Ga₄Ru₄Y₃ in #217 by r2SCAN => ⟨V_Bader⟩(Y) 17.4 Å³, ⟨V_Bader⟩(Ru) 20.9 Å³, ⟨V_Bader⟩(Ga) 19.7 Å³
Zr3Co2AuAl3 in P-62m by r2SCAN => ⟨V_Bader⟩(Zr) 14.7 Å³, ⟨V_Bader⟩(Co) 20.6 Å³, ⟨V_Bader⟩(Au) 29.8 Å³, ⟨V_Bader⟩(Al) 12.2 Å³
CdCl₆MgNa₂ in #146 by r2SCAN => ⟨V_Bader⟩(Na) 9.4 Å³, ⟨V_Bader⟩(Mg) 5.7 Å³, ⟨V_Bader⟩(Cd) 16.1 Å³, ⟨V_Bader⟩(Cl) 32.0 Å³
Rh₃Sr in #166 by r2SCAN => ⟨V_Bader⟩(Sr) 16.8 Å³, ⟨V_Bader⟩(Rh) 18.8 Å³
BaMg₄Sr₃ in #123 by r2SCAN => ⟨V_Bader⟩(Ba) 36.1 Å³, ⟨V_Bader⟩(Sr) 25.9 Å³, ⟨V_Bader⟩(Mg) 47.8 Å³
Cu₂GeS₄Sr in #154 by r2SCAN => ⟨V_Bader⟩(Sr) 19.1 Å³, ⟨V_Bader⟩(Cu) 14.6 Å³, ⟨V_Bader⟩(Ge) 13.1 Å³, ⟨V_Bader⟩(S) 26.0 Å³
BaO₉S₃ in #4 by r2SCAN => ⟨V_Bader⟩(Ba) 25.7 Å³, ⟨V_Bader⟩(S) 7.4 Å³, ⟨V_Bader⟩(O) 17.1 Å³
As₂BaCeO₈ in #147 by r2SCAN => ⟨V_Bader⟩(Ba) 25.3 Å³, ⟨V_Bader⟩(Ce) 16.3 Å³, ⟨V_Bader⟩(As) 8.0 Å³, ⟨V_Bader⟩(O) 17.7 Å³
Na₄O₁₂Zr₅ in #164 by r2SCAN => ⟨V_Bader⟩(Na) 9.8 Å³, ⟨V_Bader⟩(Zr) 10.6 Å³, ⟨V_Bader⟩(O) 17.1 Å³
CuHfS₂SeTl in #63 by r2SCAN => ⟨V_Bader⟩(Tl) 29.2 Å³, ⟨V_Bader⟩(Cu) 12.7 Å³, ⟨V_Bader⟩(Hf) 12.6 Å³, ⟨V_Bader⟩(Se) 26.7 Å³, ⟨V_Bader⟩(S) 27.4 Å³
RhY₃ in #62 by r2SCAN => ⟨V_Bader⟩(Y) 23.6 Å³, ⟨V_Bader⟩(Rh) 38.1 Å³
CsS₄SiSm in #19 by r2SCAN+rVV10 => ⟨V_Bader⟩(Cs) 38.1 Å³, ⟨V_Bader⟩(Sm) 17.8 Å³, ⟨V_Bader⟩(Si) 5.4 Å³, ⟨V_Bader⟩(S) 31.8 Å³
CrCu₂F₆ in #58 by r2SCAN+U => ⟨V_Bader⟩(Cu) 10.9 Å³, ⟨V_Bader⟩(Cr) 7.6 Å³, ⟨V_Bader⟩(F) 13.9 Å³
C₂H₈BrN in #15 by r2SCAN+rVV10 => ⟨V_Bader⟩(C) 9.5 Å³, ⟨V_Bader⟩(H) 5.6 Å³, ⟨V_Bader⟩(N) 11.4 Å³, ⟨V_Bader⟩(Br) 44.8 Å³
KTmMnTe3 in Cmcm by r2SCAN+rVV10 => ⟨V_Bader⟩(K) 22.4 Å³, ⟨V_Bader⟩(Tm) 16.4 Å³, ⟨V_Bader⟩(Mn) 15.7 Å³, ⟨V_Bader⟩(Te) 46.2 Å³
AgRh₂Sn in #225 by r2SCAN => ⟨V_Bader⟩(Rh) 16.6 Å³, ⟨V_Bader⟩(Ag) 14.8 Å³, ⟨V_Bader⟩(Sn) 15.4 Å³
type-II clathrate Si in Fd-3m by r2SCAN => ⟨V_Bader⟩(Si) 22.0 Å³
Zr2Ir2SbAs in Pm by r2SCAN => ⟨V_Bader⟩(Zr) 14.1 Å³, ⟨V_Bader⟩(Ir) 24.0 Å³, ⟨V_Bader⟩(Sb) 23.5 Å³, ⟨V_Bader⟩(As) 21.3 Å³
I₃Li₂O₉Rb in #14 by r2SCAN => ⟨V_Bader⟩(Rb) 26.1 Å³, ⟨V_Bader⟩(Li) 3.1 Å³, ⟨V_Bader⟩(I) 17.5 Å³, ⟨V_Bader⟩(O) 17.5 Å³
Fe₇Si₆Zr₄ in #229 by r2SCAN => ⟨V_Bader⟩(Zr) 13.1 Å³, ⟨V_Bader⟩(Fe) 12.9 Å³, ⟨V_Bader⟩(Si) 16.4 Å³
Ge₂Si₂Sr₃ in #71 by r2SCAN => ⟨V_Bader⟩(Sr) 20.9 Å³, ⟨V_Bader⟩(Ge) 34.4 Å³, ⟨V_Bader⟩(Si) 25.8 Å³
SrRh6SiSb3 in P-6m2 by r2SCAN => ⟨V_Bader⟩(Sr) 16.8 Å³, ⟨V_Bader⟩(Rh) 17.5 Å³, ⟨V_Bader⟩(Si) 10.3 Å³, ⟨V_Bader⟩(Sb) 19.7 Å³
Br₂CeCl₄U in #6 by r2SCAN+U => ⟨V_Bader⟩(Ce) 19.4 Å³, ⟨V_Bader⟩(U) 20.8 Å³, ⟨V_Bader⟩(Br) 33.7 Å³, ⟨V_Bader⟩(Cl) 27.0 Å³
LaY2Sb3 in P-3m1 by r2SCAN+rVV10 => ⟨V_Bader⟩(La) 23.9 Å³, ⟨V_Bader⟩(Y) 17.1 Å³, ⟨V_Bader⟩(Sb) 43.1 Å³
In₂Ni₉Sb in #123 by r2SCAN => ⟨V_Bader⟩(Ni) 11.9 Å³, ⟨V_Bader⟩(In) 14.1 Å³, ⟨V_Bader⟩(Sb) 16.0 Å³
cadmium diarsenide in #92 by r2SCAN+rVV10 => ⟨V_Bader⟩(Cd) 24.7 Å³, ⟨V_Bader⟩(As) 28.2 Å³
AsBaNi₂P in #107 by r2SCAN => ⟨V_Bader⟩(Ba) 25.6 Å³, ⟨V_Bader⟩(Ni) 12.8 Å³, ⟨V_Bader⟩(As) 23.4 Å³, ⟨V_Bader⟩(P) 21.3 Å³
BaO₆Sr₂W in #14 by r2SCAN => ⟨V_Bader⟩(Ba) 23.6 Å³, ⟨V_Bader⟩(Sr) 17.1 Å³, ⟨V_Bader⟩(W) 8.7 Å³, ⟨V_Bader⟩(O) 15.1 Å³
BiLiSe₂ in #166 by r2SCAN => ⟨V_Bader⟩(Li) 4.2 Å³, ⟨V_Bader⟩(Bi) 23.2 Å³, ⟨V_Bader⟩(Se) 35.0 Å³
C₄H₁₄N₂O₆P₂Zn₂ in #14 by r2SCAN+rVV10 => ⟨V_Bader⟩(N) 12.3 Å³, ⟨V_Bader⟩(H) 5.6 Å³, ⟨V_Bader⟩(Zn) 11.1 Å³, ⟨V_Bader⟩(C) 7.8 Å³, ⟨V_Bader⟩(P) 3.6 Å³, ⟨V_Bader⟩(O) 16.5 Å³
Au₅Cu₄Pd in #123 by r2SCAN => ⟨V_Bader⟩(Pd) 15.2 Å³, ⟨V_Bader⟩(Cu) 10.9 Å³, ⟨V_Bader⟩(Au) 18.0 Å³
Cl₄TlY in #15 by r2SCAN+rVV10 => ⟨V_Bader⟩(Tl) 31.7 Å³, ⟨V_Bader⟩(Y) 14.3 Å³, ⟨V_Bader⟩(Cl) 32.5 Å³